With r²SCAN+rVV10, we obtain for a surface Ru atom (bonded to O and 9 Ru, and to O of the adsorbate; 1.1 Å below the adsorbate-free surface's top heavy atom; one of 6 alike) beside intact adsorbed RuO4 on Ru(0001), with a quarter layer of O in hcp hollows (2×2) (coverage 0.99 per nm²) (remark: partly dissociated, with a bond stretched by over 18%; at best metastable, as a reacted form is lower) a ruthenium–oxygen bond length of 2.03 Å, a smallest bond length d(Ru–Ru) of 2.55 Å, a max. Ru-Ru bond distance of 2.86 Å and a Ru(surface)-O(adsorbate) bond distance of 2.08 Å.